Relaxed structures from a DFT study of Mn on Ga's site next to Zn on Ga's site in GaN (P63mc)

They can include metastable forms and reference structures, such as a clean host or a free molecule. Learned potentials proposed many of the starting structures, and made any amorphous part.

A periodic cell (Ga148MnN150Zn, charge +1, net moment 2 μB), relaxed in HSE06:
300
Lattice="15.9242 0 0 -7.9621 13.7908 0 0 0 15.534" pbc="T T T"
Mn -0.001 1.837 0
Ga 6.37 1.841 -0.001
Ga 9.553 1.841 -0.001
Ga 3.204 1.872 0.016
Ga 12.719 1.872 0.016
Ga -1.637 4.607 0.035
Ga 1.636 4.607 0.035
Ga 4.789 4.603 0.004
Ga 7.962 4.597 0
Ga 11.134 4.603 0.004
Ga -3.184 7.354 0.002
Ga -0.001 7.354 0.006
Ga 3.183 7.354 0.002
Ga 6.368 7.353 0
Ga 9.555 7.353 0
Ga -4.778 10.11 -0.001
Ga -1.591 10.113 0.001
Ga 1.59 10.113 0.001
Ga 4.776 10.11 -0.001
Ga 7.962 10.095 0.002
Ga -6.385 12.837 0.018
Ga 6.384 12.837 0.018
Ga -3.184 12.87 0.005
Ga -0.001 12.87 0
Ga 3.183 12.87 0.005
N -0.001 1.75 1.74
N 3.189 1.843 1.949
N 6.37 1.838 1.949
N 9.553 1.838 1.949
N 12.734 1.843 1.949
N -1.658 4.629 1.932
N 1.657 4.629 1.932
N -3.192 7.367 1.949
N 3.191 7.367 1.949
N -4.78 10.116 1.949
N 4.778 10.116 1.949
N 4.792 4.596 1.951
N 7.962 4.597 1.95
N 11.131 4.596 1.951
N -0.001 7.355 1.953
N 6.371 7.357 1.95
N 9.553 7.357 1.95
N -1.593 10.115 1.951
N 1.592 10.115 1.951
N 7.962 10.114 1.951
N -6.368 12.862 1.951
N -3.185 12.872 1.953
N -0.001 12.872 1.951
N 3.184 12.872 1.953
N 6.366 12.862 1.951
Ga 1.632 0.9 2.575
Ga 4.788 0.918 2.593
Ga 7.962 0.918 2.589
Ga 11.135 0.918 2.593
Ga 14.291 0.9 2.575
Ga 3.188 3.697 2.598
Ga 6.374 3.679 2.592
Ga 9.549 3.679 2.592
Ga 12.735 3.697 2.598
Zn -0.001 3.757 2.608
Ga -1.599 6.436 2.589
Ga 1.598 6.436 2.589
Ga 4.777 6.437 2.588
Ga 7.962 6.435 2.588
Ga 11.146 6.437 2.588
Ga -3.185 9.196 2.59
Ga -0.001 9.191 2.59
Ga 3.184 9.196 2.589
Ga 6.368 9.191 2.59
Ga 9.555 9.191 2.59
Ga -4.766 11.943 2.595
Ga 4.765 11.943 2.595
Ga 7.962 11.942 2.599
Ga -1.589 11.95 2.591
Ga 1.588 11.95 2.591
N 1.58 0.924 4.511
N 4.774 0.92 4.541
N 7.962 0.92 4.54
N 11.149 0.92 4.541
N 14.343 0.924 4.511
N 3.188 3.679 4.545
N 6.37 3.677 4.543
N 9.553 3.677 4.543
N 12.735 3.679 4.545
N -1.594 6.436 4.543
N 1.593 6.436 4.543
N 4.777 6.436 4.541
N 7.962 6.436 4.541
N 11.146 6.436 4.541
N -3.187 9.196 4.541
N -0.001 9.194 4.542
N 3.186 9.196 4.541
N 6.369 9.195 4.541
N 9.554 9.195 4.541
N -4.779 11.954 4.542
N -1.594 11.953 4.542
N 1.592 11.953 4.542
N 4.778 11.954 4.542
N 7.962 11.952 4.542
N -0.001 3.669 4.599
Ga 3.183 1.846 5.172
Ga 6.37 1.84 5.179
Ga 9.553 1.84 5.179
Ga 12.74 1.846 5.172
Ga -0.001 1.855 5.183
Ga -1.585 4.593 5.178
Ga 1.584 4.593 5.178
Ga 4.778 4.599 5.179
Ga 7.962 4.598 5.178
Ga 11.145 4.599 5.179
Ga -3.184 7.354 5.177
Ga -0.001 7.352 5.176
Ga 3.183 7.354 5.177
Ga 6.369 7.354 5.177
Ga 9.554 7.354 5.177
Ga -4.777 10.112 5.179
Ga -1.592 10.112 5.177
Ga 1.591 10.112 5.177
Ga 4.776 10.112 5.179
Ga 7.962 10.109 5.18
Ga -6.371 12.873 5.173
Ga -3.184 12.872 5.18
Ga -0.001 12.872 5.178
Ga 3.183 12.872 5.18
Ga 6.37 12.873 5.173
N -0.001 1.829 7.14
N 3.181 1.837 7.126
N 6.369 1.838 7.131
N 9.555 1.838 7.131
N 12.742 1.837 7.126
N -1.599 4.6 7.14
N 1.598 4.6 7.14
N 4.778 4.597 7.133
N 7.962 4.597 7.131
N 11.145 4.597 7.133
N -3.186 7.357 7.131
N -0.001 7.355 7.132
N 3.185 7.357 7.131
N 6.369 7.356 7.13
N 9.554 7.356 7.13
N -4.778 10.114 7.132
N -1.593 10.114 7.13
N 1.592 10.114 7.13
N 4.777 10.114 7.132
N 7.962 10.115 7.132
N -6.37 12.873 7.125
N -3.186 12.872 7.132
N -0.001 12.872 7.131
N 3.185 12.872 7.132
N 6.369 12.873 7.125
Ga 1.594 0.917 7.764
Ga 4.776 0.92 7.763
Ga 7.962 0.919 7.766
Ga 11.147 0.92 7.763
Ga 14.329 0.917 7.764
Ga -0.001 3.681 7.752
Ga 3.185 3.679 7.765
Ga 6.37 3.678 7.765
Ga 9.553 3.678 7.765
Ga 12.739 3.679 7.765
Ga -1.594 6.437 7.766
Ga 1.593 6.437 7.766
Ga 4.777 6.437 7.764
Ga 7.962 6.436 7.765
Ga 11.147 6.437 7.764
Ga -3.185 9.194 7.765
Ga -0.001 9.193 7.763
Ga 3.184 9.194 7.765
Ga 6.368 9.193 7.765
Ga 9.555 9.193 7.765
Ga -4.777 11.951 7.764
Ga -1.592 11.951 7.765
Ga 1.591 11.951 7.765
Ga 4.776 11.951 7.764
Ga 7.962 11.953 7.762
N 1.595 0.916 9.722
N 4.775 0.92 9.721
N 7.962 0.919 9.72
N 11.148 0.92 9.721
N 14.328 0.916 9.722
N -0.001 3.679 9.716
N 3.184 3.675 9.725
N 6.37 3.677 9.72
N 9.554 3.677 9.72
N 12.739 3.675 9.725
N -1.593 6.435 9.724
N 1.592 6.435 9.724
N 4.777 6.436 9.719
N 7.962 6.436 9.719
N 11.146 6.436 9.719
N -3.186 9.194 9.72
N -0.001 9.195 9.718
N 3.184 9.194 9.72
N 6.369 9.194 9.72
N 9.554 9.194 9.72
N -4.78 11.953 9.721
N -1.593 11.952 9.719
N 1.592 11.952 9.719
N 4.778 11.953 9.721
N 7.962 11.953 9.722
Ga -0.001 1.84 10.321
Ga -1.593 4.598 10.347
Ga 1.592 4.598 10.347
Ga -6.369 12.868 10.35
Ga 6.368 12.868 10.35
Ga 3.187 1.838 10.351
Ga 6.37 1.839 10.352
Ga 9.553 1.839 10.352
Ga 12.736 1.838 10.351
Ga 4.78 4.599 10.35
Ga 7.962 4.597 10.352
Ga 11.143 4.599 10.35
Ga -3.187 7.356 10.353
Ga -0.001 7.358 10.351
Ga 3.185 7.356 10.353
Ga 6.369 7.354 10.352
Ga 9.554 7.354 10.352
Ga -4.777 10.111 10.352
Ga -1.592 10.113 10.352
Ga 1.591 10.113 10.352
Ga 4.776 10.111 10.352
Ga 7.962 10.109 10.35
Ga -3.184 12.87 10.351
Ga -0.001 12.871 10.353
Ga 3.183 12.87 10.351
N -0.001 1.838 12.285
N 3.176 1.835 12.32
N 6.366 1.837 12.309
N 9.557 1.837 12.309
N 12.747 1.835 12.32
N -1.586 4.59 12.318
N 1.585 4.59 12.318
N 4.776 4.596 12.305
N 7.962 4.596 12.307
N 11.147 4.596 12.305
N -3.184 7.353 12.308
N -0.001 7.355 12.305
N 3.183 7.353 12.308
N 6.369 7.354 12.307
N 9.554 7.354 12.307
N -4.779 10.115 12.309
N -1.593 10.113 12.307
N 1.592 10.113 12.307
N 4.777 10.115 12.309
N 7.962 10.113 12.307
N -6.373 12.876 12.32
N -3.186 12.871 12.308
N -0.001 12.871 12.308
N 3.185 12.871 12.308
N 6.372 12.876 12.32
Ga 1.58 0.924 12.899
Ga 4.779 0.916 12.939
Ga 7.962 0.918 12.94
Ga 11.144 0.916 12.939
Ga 14.343 0.924 12.899
Ga -0.001 3.664 12.908
Ga 3.191 3.682 12.937
Ga 6.37 3.678 12.941
Ga 9.553 3.678 12.941
Ga 12.733 3.682 12.937
Ga -1.59 6.439 12.938
Ga 1.589 6.439 12.938
Ga 4.777 6.436 12.942
Ga 7.962 6.435 12.942
Ga 11.146 6.436 12.942
Ga -3.184 9.193 12.94
Ga -0.001 9.194 12.942
Ga 3.182 9.193 12.94
Ga 6.368 9.191 12.941
Ga 9.555 9.191 12.941
Ga 7.962 11.942 12.939
Ga -4.773 11.951 12.939
Ga -1.591 11.95 12.941
Ga 1.59 11.95 12.941
Ga 4.772 11.95 12.939
N 4.753 0.919 14.897
N 7.962 0.918 14.895
N 11.17 0.919 14.897
N 1.489 0.969 14.928
N 14.434 0.969 14.928
N -0.001 3.556 14.939
N 3.19 3.677 14.886
N 6.369 3.675 14.894
N 9.554 3.675 14.894
N 12.733 3.677 14.886
N -1.582 6.42 14.888
N 1.581 6.42 14.888
N 4.774 6.435 14.895
N 7.962 6.435 14.896
N 11.149 6.435 14.895
N -3.185 9.195 14.894
N -0.001 9.191 14.896
N 3.183 9.195 14.894
N 6.367 9.195 14.895
N 9.556 9.195 14.895
N 7.962 11.946 14.895
N -4.789 11.97 14.896
N -1.597 11.954 14.896
N 1.595 11.954 14.896
N 4.788 11.97 14.896

A periodic cell (Ga148MnN150Zn, net moment 3 μB), relaxed in HSE06:
300
Lattice="15.9242 0 0 -7.9621 13.7908 0 0 0 15.534" pbc="T T T"
Ga 0.005 1.8 0.006
Ga 3.187 1.833 0.001
Ga 6.374 1.839 0
Ga 9.562 1.844 0.004
Ga 12.76 1.811 0.024
Mn -1.596 4.595 0
Ga 1.594 4.593 0.008
Ga 4.778 4.595 0
Ga 7.967 4.597 0.002
Ga 11.133 4.629 0.024
Ga -3.216 7.379 0.007
Ga -0.002 7.359 0.008
Ga 3.18 7.353 0.001
Ga 6.365 7.353 0
Ga 9.544 7.362 0.003
Ga -4.785 10.12 0
Ga -1.596 10.119 0.001
Ga 1.591 10.116 0
Ga 4.773 10.111 0
Ga 7.958 10.111 0
Ga -6.368 12.862 0
Ga -3.183 12.873 -0.001
Ga 0.002 12.876 0
Ga 3.187 12.876 0.002
Ga 6.37 12.859 0.003
N -1.5 4.651 1.8
N 12.748 1.769 1.928
N 11.09 4.64 1.928
N 0.004 1.822 1.952
N 3.187 1.835 1.953
N 6.371 1.838 1.953
N 9.557 1.841 1.952
N 1.608 4.595 1.952
N 4.777 4.596 1.951
N 7.95 4.597 1.951
N -3.198 7.368 1.952
N 0.005 7.37 1.952
N 3.181 7.353 1.952
N 6.364 7.354 1.952
N 9.543 7.37 1.953
N -4.781 10.117 1.953
N -1.595 10.117 1.953
N 1.591 10.114 1.951
N 4.774 10.109 1.952
N 7.959 10.112 1.952
N -6.369 12.867 1.953
N -3.185 12.872 1.952
N -0.001 12.873 1.953
N 3.179 12.862 1.951
N 6.377 12.854 1.953
Ga 1.597 0.911 2.592
Ga 4.781 0.918 2.589
Ga 7.969 0.924 2.588
Ga 11.159 0.921 2.584
Ga 14.321 0.909 2.59
Ga 0.022 3.656 2.563
Ga 3.194 3.673 2.591
Ga 6.37 3.677 2.589
Ga 9.562 3.688 2.584
Zn 12.705 3.658 2.59
Ga 1.591 6.435 2.589
Ga 4.775 6.434 2.588
Ga 7.96 6.435 2.586
Ga 11.132 6.432 2.59
Ga -1.601 6.467 2.563
Ga -3.19 9.203 2.592
Ga 0 9.205 2.591
Ga 3.182 9.193 2.588
Ga 6.367 9.193 2.588
Ga 9.549 9.197 2.591
Ga 7.962 11.946 2.591
Ga -4.776 11.953 2.591
Ga -1.592 11.957 2.589
Ga 1.592 11.953 2.589
Ga 4.776 11.951 2.586
N 1.593 0.919 4.543
N 4.778 0.92 4.542
N 7.963 0.921 4.542
N 11.149 0.919 4.541
N 14.332 0.915 4.543
N -0.007 3.682 4.514
N 3.184 3.676 4.542
N 6.368 3.678 4.543
N 9.555 3.68 4.541
N -1.593 6.429 4.514
N 1.591 6.435 4.539
N 4.774 6.435 4.542
N 7.96 6.436 4.541
N 11.143 6.439 4.543
N -3.185 9.195 4.543
N -0.002 9.195 4.542
N 3.182 9.192 4.542
N 6.368 9.193 4.542
N 9.553 9.196 4.544
N -4.777 11.953 4.543
N -1.592 11.953 4.542
N 1.592 11.951 4.543
N 4.776 11.95 4.541
N 7.963 11.95 4.544
N 12.748 3.683 4.597
Ga -0.006 1.839 5.168
Ga 3.185 1.838 5.178
Ga 6.372 1.839 5.177
Ga 9.56 1.842 5.173
Ga 12.741 1.852 5.173
Ga -1.603 4.591 5.176
Ga 1.588 4.595 5.169
Ga 4.777 4.596 5.178
Ga 7.966 4.596 5.175
Ga 11.159 4.592 5.173
Ga -3.188 7.35 5.168
Ga -0.004 7.352 5.169
Ga 3.183 7.355 5.177
Ga 6.369 7.354 5.176
Ga 9.553 7.354 5.177
Ga -4.779 10.113 5.178
Ga -1.593 10.115 5.178
Ga 1.592 10.114 5.178
Ga 4.775 10.113 5.176
Ga 7.96 10.112 5.178
Ga -6.371 12.871 5.178
Ga -3.184 12.872 5.178
Ga 0.001 12.874 5.177
Ga 3.186 12.876 5.175
Ga 6.368 12.871 5.177
N 0 1.842 7.125
N 3.185 1.839 7.131
N 6.37 1.839 7.131
N 9.555 1.84 7.131
N 12.74 1.834 7.138
N -1.583 4.603 7.137
N 1.591 4.596 7.124
N 4.776 4.597 7.132
N 7.961 4.597 7.131
N 11.143 4.601 7.138
N -3.183 7.354 7.125
N -0.002 7.355 7.124
N 3.182 7.354 7.131
N 6.367 7.354 7.13
N 9.553 7.356 7.132
N -4.778 10.113 7.132
N -1.593 10.114 7.132
N 1.591 10.113 7.132
N 4.775 10.112 7.13
N 7.96 10.112 7.131
N -6.37 12.871 7.131
N -3.185 12.872 7.131
N 0 12.872 7.131
N 3.184 12.871 7.131
N 6.37 12.87 7.132
Ga 1.591 0.92 7.763
Ga 4.778 0.92 7.765
Ga 7.964 0.921 7.763
Ga 11.148 0.92 7.765
Ga 14.331 0.919 7.763
Ga 0.001 3.678 7.766
Ga 3.183 3.678 7.764
Ga 6.37 3.678 7.765
Ga 9.555 3.679 7.765
Ga 12.74 3.678 7.754
Ga -1.592 6.437 7.766
Ga 1.589 6.434 7.763
Ga 4.776 6.435 7.766
Ga 7.961 6.435 7.764
Ga 11.146 6.435 7.764
Ga -3.185 9.193 7.763
Ga -0.001 9.193 7.764
Ga 3.183 9.193 7.766
Ga 6.368 9.193 7.765
Ga 9.553 9.194 7.765
Ga -4.777 11.952 7.765
Ga -1.592 11.953 7.766
Ga 1.592 11.953 7.765
Ga 4.776 11.952 7.764
Ga 7.961 11.951 7.765
N 1.592 0.919 9.718
N 4.777 0.92 9.719
N 7.962 0.92 9.718
N 11.148 0.92 9.722
N 14.334 0.919 9.722
N 0.002 3.676 9.722
N 3.182 3.678 9.72
N 6.369 3.678 9.719
N 9.555 3.679 9.722
N 12.742 3.68 9.719
N -1.593 6.439 9.722
N 1.588 6.434 9.721
N 4.774 6.435 9.72
N 7.96 6.436 9.718
N 11.147 6.438 9.722
N -3.186 9.194 9.718
N -0.001 9.192 9.72
N 3.183 9.192 9.72
N 6.367 9.193 9.719
N 9.553 9.195 9.718
N -4.777 11.953 9.719
N -1.592 11.953 9.719
N 1.592 11.952 9.719
N 4.776 11.95 9.718
N 7.962 11.951 9.718
Ga 12.741 1.84 10.35
Ga -1.59 4.599 10.346
Ga 0.001 1.836 10.354
Ga 3.185 1.838 10.353
Ga 6.371 1.839 10.354
Ga 9.554 1.839 10.352
Ga 1.592 4.595 10.357
Ga 4.777 4.596 10.354
Ga 7.962 4.598 10.353
Ga 11.149 4.598 10.35
Ga -3.187 7.358 10.354
Ga -0.002 7.356 10.357
Ga 3.182 7.354 10.354
Ga 6.368 7.355 10.354
Ga 9.551 7.356 10.352
Ga -4.779 10.114 10.352
Ga -1.594 10.114 10.353
Ga 1.591 10.114 10.354
Ga 4.776 10.112 10.354
Ga 7.96 10.112 10.353
Ga -6.371 12.87 10.352
Ga -3.185 12.872 10.354
Ga 0 12.873 10.354
Ga 3.185 12.871 10.353
Ga 6.369 12.869 10.352
N 0.002 1.836 12.31
N 3.185 1.837 12.307
N 6.371 1.839 12.307
N 9.556 1.84 12.305
N 12.744 1.846 12.314
N -1.584 4.602 12.31
N 1.588 4.593 12.318
N 4.776 4.595 12.308
N 7.964 4.598 12.307
N 11.155 4.598 12.314
N -3.186 7.358 12.31
N -0.006 7.354 12.318
N 3.179 7.352 12.309
N 6.366 7.354 12.308
N 9.55 7.356 12.304
N -4.78 10.114 12.306
N -1.594 10.115 12.307
N 1.59 10.113 12.309
N 4.774 10.111 12.308
N 7.959 10.112 12.306
N -6.371 12.869 12.306
N -3.185 12.872 12.308
N 0.001 12.873 12.307
N 3.186 12.873 12.307
N 6.368 12.868 12.304
Ga 1.596 0.914 12.943
Ga 4.78 0.919 12.943
Ga 7.964 0.921 12.944
Ga 11.147 0.921 12.94
Ga 14.334 0.912 12.941
Ga 0 3.668 12.942
Ga 3.186 3.674 12.944
Ga 6.371 3.677 12.943
Ga 9.556 3.677 12.94
Ga 12.751 3.685 12.923
Ga -1.601 6.441 12.943
Ga 1.589 6.434 12.947
Ga 4.775 6.434 12.944
Ga 7.959 6.436 12.944
Ga 11.141 6.442 12.941
Ga -3.188 9.2 12.944
Ga -0.003 9.198 12.944
Ga 3.182 9.193 12.944
Ga 6.367 9.193 12.944
Ga 9.551 9.195 12.943
Ga 7.961 11.949 12.943
Ga -4.778 11.952 12.942
Ga -1.592 11.955 12.943
Ga 1.593 11.954 12.943
Ga 4.776 11.95 12.944
N 1.601 0.908 14.895
N 4.781 0.921 14.896
N 7.968 0.923 14.897
N 11.155 0.931 14.888
N 14.34 0.904 14.887
N -0.02 3.643 14.922
N 3.179 3.674 14.897
N 6.372 3.677 14.895
N 9.569 3.68 14.888
N 12.796 3.711 14.922
N -1.633 6.437 14.922
N 1.579 6.428 14.9
N 4.77 6.433 14.897
N 7.958 6.435 14.896
N 11.137 6.451 14.887
N -3.191 9.208 14.895
N -0.006 9.192 14.897
N 3.179 9.19 14.897
N 6.365 9.192 14.897
N 9.551 9.197 14.895
N 4.774 11.949 14.896
N 7.963 11.948 14.895
N -4.775 11.954 14.895
N -1.59 11.955 14.896
N 1.593 11.955 14.895

A periodic cell (Ga148MnN150Zn, charge -1, net moment 4 μB), relaxed in HSE06:
300
Lattice="15.9242 0 0 -7.9621 13.7908 0 0 0 15.534" pbc="T T T"
Ga 0.001 1.817 0.007
Ga 3.183 1.836 0.001
Ga 6.37 1.839 -0.001
Mn -1.622 4.58 0.036
Ga 1.586 4.586 0.011
Ga 4.776 4.595 0.002
Ga 7.96 4.595 0.001
Ga -3.204 7.367 0.007
Ga -0.013 7.355 0.011
Ga 3.177 7.351 0.003
Ga 6.366 7.353 0.001
Ga 9.551 7.354 0.001
Ga -4.784 10.117 0.001
Ga -1.596 10.113 0.001
Ga 1.59 10.114 0.002
Ga 4.774 10.112 0.001
Ga 7.959 10.112 0.001
Ga -6.37 12.865 0.001
Ga -3.186 12.871 0
Ga 0 12.872 -0.001
Ga 3.181 12.871 0.001
Ga 6.366 12.87 0.001
N 9.557 1.84 1.946
N 12.748 1.773 1.913
N 11.094 4.637 1.913
N -1.46 4.674 1.909
N 0.009 1.833 1.959
N 3.19 1.836 1.956
N 6.371 1.838 1.953
N 1.628 4.6 1.96
N 4.785 4.598 1.955
N 7.952 4.598 1.951
N -3.186 7.367 1.959
N 0.02 7.385 1.96
N 3.189 7.358 1.956
N 6.369 7.357 1.953
N 9.548 7.37 1.952
N -4.779 10.118 1.955
N -1.592 10.119 1.956
N 1.597 10.121 1.955
N 4.778 10.112 1.953
N 7.962 10.113 1.953
N -6.367 12.868 1.955
N -3.184 12.872 1.954
N 0 12.874 1.953
N 3.18 12.863 1.951
N 6.379 12.859 1.952
Ga 1.594 0.917 2.591
Ga 4.781 0.92 2.589
Ga 7.972 0.925 2.584
Ga 11.167 0.93 2.573
Ga 14.32 0.924 2.578
Ga 0.029 3.68 2.585
Ga 3.2 3.676 2.592
Ga 6.375 3.678 2.588
Ga 9.574 3.69 2.573
Zn 12.752 3.685 2.561
Ga 1.595 6.438 2.589
Ga 4.779 6.436 2.588
Ga 7.966 6.435 2.583
Ga 11.145 6.424 2.578
Ga -1.576 6.46 2.586
Ga -3.186 9.197 2.591
Ga 0.006 9.208 2.592
Ga 3.186 9.196 2.588
Ga 6.37 9.195 2.587
Ga 9.553 9.196 2.589
Ga -4.776 11.953 2.59
Ga -1.591 11.956 2.589
Ga 1.595 11.957 2.588
Ga 4.778 11.957 2.583
Ga 7.963 11.951 2.589
N 1.597 0.919 4.545
N 4.78 0.92 4.543
N 7.965 0.921 4.54
N 11.152 0.921 4.535
N 14.336 0.918 4.539
N 0.01 3.679 4.543
N 3.192 3.677 4.547
N 6.372 3.678 4.543
N 9.558 3.681 4.535
N -1.586 6.445 4.543
N 1.596 6.438 4.545
N 4.778 6.436 4.544
N 7.962 6.438 4.54
N 11.147 6.441 4.539
N -3.183 9.199 4.545
N 0.003 9.201 4.547
N 3.186 9.195 4.544
N 6.37 9.194 4.542
N 9.555 9.197 4.544
N -4.775 11.954 4.545
N -1.591 11.955 4.543
N 1.594 11.954 4.543
N 4.779 11.952 4.54
N 7.965 11.951 4.544
N 12.754 3.686 4.593
Ga -0.002 1.841 5.171
Ga 3.187 1.839 5.179
Ga 6.374 1.84 5.175
Ga 9.564 1.845 5.165
Ga 12.745 1.859 5.163
Ga -1.596 4.596 5.171
Ga 1.595 4.597 5.178
Ga 4.782 4.597 5.179
Ga 7.971 4.596 5.17
Ga 11.167 4.592 5.163
Ga -3.184 7.353 5.171
Ga 0.002 7.358 5.178
Ga 3.186 7.356 5.178
Ga 6.372 7.355 5.175
Ga 9.559 7.353 5.172
Ga -4.777 10.114 5.178
Ga -1.591 10.116 5.179
Ga 1.595 10.118 5.179
Ga 4.778 10.116 5.175
Ga 7.963 10.114 5.177
Ga -6.369 12.872 5.178
Ga -3.183 12.873 5.178
Ga 0.003 12.875 5.175
Ga 3.188 12.88 5.17
Ga 6.37 12.877 5.172
N 0.002 1.84 7.129
N 3.186 1.839 7.134
N 6.37 1.839 7.13
N 9.554 1.839 7.124
N 12.741 1.834 7.132
N -1.582 4.603 7.137
N 1.596 4.598 7.134
N 4.777 4.598 7.133
N 7.96 4.598 7.127
N 11.143 4.602 7.132
N -3.183 7.357 7.129
N 0.002 7.358 7.134
N 3.185 7.355 7.134
N 6.368 7.355 7.13
N 9.553 7.358 7.128
N -4.777 10.114 7.132
N -1.592 10.115 7.134
N 1.593 10.114 7.133
N 4.777 10.113 7.13
N 7.961 10.113 7.131
N -6.369 12.871 7.132
N -3.185 12.872 7.132
N 0 12.872 7.13
N 3.184 12.87 7.127
N 6.371 12.869 7.128
Ga 12.742 3.68 7.749
Ga 1.591 0.921 7.765
Ga 4.778 0.92 7.767
Ga 7.965 0.921 7.762
Ga 11.149 0.921 7.757
Ga 14.331 0.92 7.76
Ga 0 3.679 7.767
Ga 3.184 3.678 7.769
Ga 6.371 3.678 7.764
Ga 9.556 3.679 7.757
Ga -1.591 6.436 7.767
Ga 1.591 6.435 7.77
Ga 4.777 6.436 7.767
Ga 7.963 6.435 7.762
Ga 11.147 6.436 7.76
Ga -3.185 9.192 7.765
Ga 0 9.194 7.769
Ga 3.185 9.194 7.767
Ga 6.369 9.194 7.765
Ga 9.554 9.193 7.764
Ga -4.778 11.952 7.767
Ga -1.592 11.953 7.767
Ga 1.593 11.954 7.764
Ga 4.777 11.953 7.762
Ga 7.961 11.952 7.764
N 1.592 0.918 9.719
N 4.776 0.919 9.72
N 7.959 0.918 9.715
N 11.142 0.916 9.711
N 14.334 0.916 9.714
N -0.001 3.676 9.722
N 3.181 3.677 9.723
N 6.366 3.677 9.718
N 9.549 3.676 9.711
N 12.739 3.678 9.711
N -1.595 6.436 9.722
N 1.588 6.434 9.725
N 4.774 6.435 9.721
N 7.959 6.436 9.716
N 11.145 6.44 9.714
N -3.186 9.194 9.719
N -0.002 9.191 9.723
N 3.182 9.192 9.721
N 6.367 9.193 9.719
N 9.552 9.195 9.718
N 1.59 11.95 9.718
N 4.775 11.95 9.716
N -4.778 11.952 9.72
N -1.594 11.951 9.72
N 7.961 11.95 9.718
Ga 9.553 1.839 10.349
Ga 12.738 1.836 10.341
Ga 11.143 4.598 10.341
Ga -0.002 1.838 10.356
Ga 3.182 1.838 10.358
Ga 6.369 1.839 10.354
Ga -1.595 4.596 10.358
Ga 1.586 4.594 10.364
Ga 4.774 4.596 10.357
Ga 7.96 4.596 10.351
Ga -3.187 7.354 10.356
Ga -0.006 7.352 10.364
Ga 3.18 7.353 10.359
Ga 6.367 7.354 10.355
Ga 9.552 7.355 10.352
Ga -4.779 10.112 10.355
Ga -1.595 10.112 10.358
Ga 1.59 10.112 10.357
Ga 4.775 10.112 10.355
Ga 7.96 10.112 10.355
Ga -6.372 12.871 10.355
Ga -3.186 12.871 10.356
Ga -0.001 12.871 10.354
Ga 3.183 12.871 10.351
Ga 6.368 12.87 10.352
N -0.002 1.835 12.306
N 3.182 1.837 12.31
N 6.367 1.838 12.307
N 9.55 1.837 12.298
N 12.736 1.826 12.287
N -1.599 4.594 12.313
N 1.583 4.592 12.318
N 4.771 4.595 12.309
N 7.954 4.598 12.302
N 11.133 4.601 12.287
N -3.19 7.356 12.306
N -0.01 7.35 12.318
N 3.177 7.351 12.312
N 6.364 7.354 12.308
N 9.547 7.357 12.303
N -4.781 10.113 12.307
N -1.596 10.112 12.31
N 1.588 10.11 12.309
N 4.773 10.109 12.308
N 7.958 10.111 12.307
N -6.372 12.869 12.307
N -3.187 12.871 12.309
N -0.003 12.87 12.307
N 3.181 12.865 12.302
N 6.367 12.865 12.303
Ga 1.588 0.917 12.948
Ga 4.775 0.919 12.946
Ga 7.962 0.92 12.944
Ga 11.144 0.916 12.938
Ga 14.328 0.916 12.94
Ga 6.366 3.677 12.944
Ga 9.55 3.677 12.938
Ga 12.718 3.666 12.926
Ga 4.772 6.433 12.947
Ga 7.958 6.434 12.944
Ga 11.141 6.435 12.94
Ga -3.189 9.192 12.948
Ga 3.18 9.191 12.947
Ga 6.366 9.192 12.945
Ga 9.551 9.192 12.945
Ga 1.59 11.95 12.944
Ga -4.78 11.951 12.945
Ga -1.594 11.951 12.946
Ga 4.774 11.95 12.944
Ga 7.959 11.95 12.945
Ga -0.012 3.668 12.967
Ga 3.179 3.676 12.951
Ga -1.607 6.431 12.967
Ga 1.583 6.431 12.955
Ga -0.005 9.19 12.951
N 12.685 3.646 14.842
N 1.6 0.904 14.899
N 4.777 0.918 14.898
N 7.959 0.918 14.895
N 11.134 0.904 14.881
N 14.335 0.907 14.884
N 0.023 3.634 14.918
N 3.188 3.675 14.9
N 6.365 3.677 14.895
N 9.535 3.674 14.881
N 1.582 6.43 14.906
N 4.772 6.435 14.899
N 7.956 6.436 14.896
N 11.137 6.445 14.884
N -1.619 6.478 14.918
N -3.195 9.209 14.899
N -0.001 9.199 14.9
N 3.181 9.19 14.899
N 6.366 9.192 14.897
N 9.55 9.196 14.896
N 1.589 11.949 14.895
N 4.774 11.947 14.896
N 7.961 11.947 14.896
N -4.778 11.952 14.897
N -1.594 11.953 14.898
Ga 9.557 1.841 15.527
Ga 12.733 1.831 15.528
Ga 11.137 4.596 15.528
